Computed values

Compound & Symmetry & System & Method & Remark & Result \\
\hline
Bi$_{2}$Sr$_{2}$O$_{2}$Te$_{3}$ & C2/m & - & r²SCAN shifted to the HSE06 gap + SOC & - & calculated excess of the optical onset over the energy gap 0.05 eV; optical absorption coefficient for vertical transitions at a wavelength of 589 nm 58 per μm \\
Nb$_{2}$OF$_{8}$ & P2/c & fluorine vacancy (V$_\text{F}$), Wyckoff position 4g (0.46, 0.1, 0.08) & r²SCAN+rVV10 with HSE06 band edges & - & (1+/0) donor level below the conduction band 1.44 eV \\
BaIrOsO6 & Imma & - & r²SCAN & - & size of the spin moment per iridium atom with spin-orbit interaction included 0.13 μ_B \\
Ba$_{2}$SrO$_{3}$ (barium strontium oxide) & Immm & chlorine-for-oxygen substitution (Cl$_\text{O}$), Wyckoff site 4j, x = 0.5, y = 0, z = 0.15, optimal growth conditions for forming the defect & r²SCAN with HSE06 band edges & further charges may be stable & defect formation enthalpy with the Fermi energy at midgap -0.28 eV \\
tetragonal Sr$_{2}$Nb$_{5}$O$_{9}$(001)/orthorhombic Zn$_{2}$SnO$_{4}$(010) [spinel (110)] interface & - & - & r²SCAN+rVV10 with HSE06 band edges & this method failed a lab check: a barrier's change between two metals on one substrate & n-type Schottky barrier 0.08 eV \\
Mn$_{2}$WSe$_{4}$ (manganese tungsten selenide) & P1 & - & r²SCAN & - & Mn RMS displacement per axis at 0 K 0.045 Å; W RMS displacement per axis at 0 K 0.031 Å; Se RMS displacement per axis at 0 K 0.042 Å \\
CuRhIrS$_{4}$ (copper rhodium iridium sulfide) & Imma & Ir-193 Mossbauer data & r²SCAN & - & Ir Mössbauer ΔE$_{Q}$ -2.15 mm/s; zz component of the Ir electric-field-gradient tensor in its principal axis system -14.0 ×10²¹ V/m²; EFG asymmetry (Ir) 0.09 \\
a-Sb–Se–S (17 at.% Sb, 68 at.% Se and 15 at.% S) & - & - & r²SCAN & - & dielectric constant κ (static) 11.224 \\
PtAuF$_{6}$ (platinum gold fluoride) & P-1 & Au-197 Mossbauer data & r²SCAN & - & Au Mössbauer ΔE$_{Q}$ -3.26 mm/s; zz component of the Au electric-field-gradient tensor in its principal axis system -30.4 ×10²¹ V/m²; EFG asymmetry (Au) 0.25 \\
Co-Pt-Ga compound Co$_{4}$PtGa$_{5}$ & P4/mmm & - & r²SCAN & - & zz component of the Pt electric-field-gradient tensor in its principal axis system 1.98 ×10²¹ V/m²; EFG asymmetry (Pt) 0.00 \\
TeSe & P1 & - & HSE06 + SOC & - & intrinsic thermopower along the most conductive direction at 600 K 61 μV K⁻¹; Seebeck coefficient α without doping (second most conductive axis, T = 900 K) 23 μV K⁻¹; Seebeck coefficient α without doping (third most conductive axis, T = 900 K) -31 μV K⁻¹ \\
CoAlCr$_{4}$S$_{8}$ (cobalt aluminum chromium sulfide) & F-43m & - & r²SCAN & - & Weiss constant θ -18 K \\
Y-Mg-Ir compound YMgIr$_{4}$ & F-43m & - & r²SCAN & - & zz component of the Ir electric-field-gradient tensor in its principal axis system -20.2 ×10²¹ V/m²; EFG asymmetry (Ir) 0.00; magnitude of C$_{Q}$(Ir) 398 MHz; highest nuclear quadrupole resonance frequency of iridium 199 MHz \\
InAs$_{1-x}$Sb$_{x}$ (x = 0.3125)–Al$_{x}$Ga$_{1-x}$Sb (x = 0.8125) heterointerface (substrate: InAs$_{0.6875}$Sb$_{0.3125}$(001)) & - & - & HSE06 + SOC & - & ΔE$_{v}$ (first layer relative to the second layer) 0.006 eV; calculated band gap of the first layer 0.073 eV \\
Hf-Zr-Fe compound Hf$_{2}$ZrFe$_{9}$ & R-3m & - & r²SCAN + SOC & - & orbital magnetic moment of hafnium with spins along c -0.052 μ_B; orbital magnetic moment of zirconium with spins along c -0.018 μ_B; Hf orbital magnetic moment (spin quantization axis along a) -0.046 μ_B; Zr orbital magnetic moment (spin quantization axis along a) -0.022 μ_B \\
AlAgTeSe & I2$_{1}$2$_{1}$2$_{1}$ & - & r²SCAN+rVV10 & - & Te a-axis RMS displacement at 298 K 0.119 Å; square root of the b-axis mean-square displacement of Te at 298 K 0.127 Å; root mean square atomic displacement (Te, ∥ c, 298 K) 0.132 Å; Se a-axis RMS displacement at 298 K 0.125 Å; square root of the b-axis mean-square displacement of Se at 298 K 0.121 Å; root mean square atomic displacement (Se, ∥ c, 298 K) 0.137 Å \\
Sr-Ca-Sn compound SrCa$_{3}$Sn$_{2}$ & Pmc2$_{1}$ & - & r²SCAN + SOC & The undoped crystal's own electrons and holes change the coefficient by 10 μV/K or more up to 10¹⁸ per cm³ at 600 K and up to 10¹⁹ at 900 K, and the second set's often at heavier doping and lower temperature too. Those values, of which some even have their sign reversed, hang on the gap, and on giving electrons and holes the same relaxation time. r2SCAN usually makes a gap too narrow. HSE06 gives these bands a gap of 0.57 eV & intrinsic σ/τ along b at 900 K 0.21 ×10¹⁸ per Ω m s \\
Sm-Ga compound SmGa & Cmcm & - & r²SCAN & - & formation energy from the elements -0.72 eV per atom \\
PbTi$_{3}$O$_{7}$ (lead titanium oxide) & P2$_{1}$/m & interstitial titanium (Ti$_\text{i}$), at the allowed chemical potentials that minimize its formation energy & r²SCAN with HSE06 band edges & further charges may be stable & defect formation enthalpy with the Fermi energy at midgap -0.44 eV \\
Ti-V-Fe compound TiV$_{5}$Fe$_{6}$ & Cmmm & - & r²SCAN + SOC & - & MCA constant 0.051 MJ/m³; magnetocrystalline anisotropy energy 0.0044 meV per magnetic atom; anisotropy field 0.39 T; magnetic hardness parameter κ 0.77 \\
PbAs2O6 & P-31m & Pb vacancy & r²SCAN with HSE06 band edges & - & unpaired electron count at charge -1 1; unpaired electron count at charge -2 0.00 \\
Y-Au-In compound YAuIn & P6$_{3}$/mmc & Au-197 Mossbauer data & r²SCAN & - & Au Mössbauer ΔE$_{Q}$ -0.71 mm/s; zz component of the Au electric-field-gradient tensor in its principal axis system -6.72 ×10²¹ V/m²; EFG asymmetry (Au) 0.00 \\
In$_{3}$AlSb$_{4}$ (indium aluminum antimonide) & I-42m & antimony vacancy (V$_\text{Sb}$) & HSE06 & further charges may be stable & (3+/1+) transition level above the valence band 0.01 eV; (3+/1+) transition level below the conduction band 0.82 eV; (1+/1−) transition level above the valence band 0.63 eV; (1+/1−) transition level below the conduction band 0.20 eV; (1−/3−) transition level above the valence band 0.82 eV; (1−/3−) transition level below the conduction band 0.01 eV \\
Na$_{8}$SnSb$_{4}$ (sodium tin antimonide) & Fd-3m & - & r²SCAN+rVV10 and r²SCAN & - & h⁺ polaron eff. mass 2.2 m_0 \\
Bi$_{2}$Ba$_{3}$Te$_{2}$S$_{4}$ & R-3m & p-type conduction & r²SCAN + SOC & The undoped crystal's own electrons and holes change the coefficient by 10 μV/K or more up to 10¹⁸ per cm³ at 300 K, up to 10¹⁹ at 600 K and up to 10²⁰ at 900 K, and the second set's often at heavier doping and lower temperature too. Those values, of which some even have their sign reversed, hang on the gap, and on giving electrons and holes the same relaxation time. r2SCAN usually makes a gap too narrow. HSE06 gives these bands a gap of 0.33 eV & highest power factor normalised by the relaxation time at 300 K 1.7 ×10¹⁰ W/(m K² s); highest power factor normalised by the relaxation time at 600 K 2.9 ×10¹⁰ W/(m K² s); highest power factor normalised by the relaxation time at 900 K 3.5 ×10¹⁰ W/(m K² s) \\
hexagonal Mg4RuPtGe2 & P-6m2 & - & r²SCAN & - & zz component of the Pt electric-field-gradient tensor in its principal axis system 7.69 ×10²¹ V/m²; EFG asymmetry (Pt) 0.00 \\
La2Ir3AuSb4 & P-4m2 & 197Au Mössbauer spectrum & r²SCAN & - & Au Mössbauer ΔE$_{Q}$ -1.04 mm/s; zz component of the Au electric-field-gradient tensor in its principal axis system -9.79 ×10²¹ V/m²; EFG asymmetry (Au) 0.00 \\
La6IrPd5 & Immm & - & r²SCAN & - & zz component of the Ir electric-field-gradient tensor in its principal axis system -1.64 ×10²¹ V/m²; EFG asymmetry (Ir) 0.01; magnitude of C$_{Q}$(Ir) 32.4 MHz; highest nuclear quadrupole resonance frequency of iridium 16.2 MHz \\
Mg-Pt-Ag compound Mg$_{6}$PtAg$_{2}$ & P-3m1 & - & r²SCAN & - & zz component of the Pt electric-field-gradient tensor in its principal axis system 1.94 ×10²¹ V/m²; EFG asymmetry (Pt) 0.00 \\
Sr-Pd-Au-Sn compound Sr$_{2}$Pd$_{4}$AuSn$_{3}$ & P-4m2 & - & r²SCAN & - & rigidity modulus 11.4 GPa \\
Y-Au-Al compound Y$_{3}$Au$_{2}$Al$_{9}$ & Immm & Au-197 Mossbauer data & r²SCAN & - & Au Mössbauer ΔE$_{Q}$ 0.44 mm/s; zz component of the Au electric-field-gradient tensor in its principal axis system 3.80 ×10²¹ V/m²; EFG asymmetry (Au) 0.77 \\
Y-Ir-Pd compound Y$_{3}$IrPd$_{2}$ & Cmmm & - & r²SCAN & - & zz component of the Ir electric-field-gradient tensor in its principal axis system 1.63 ×10²¹ V/m²; EFG asymmetry (Ir) 0.15; magnitude of C$_{Q}$(Ir) 32.1 MHz; highest nuclear quadrupole resonance frequency of iridium 16.1 MHz \\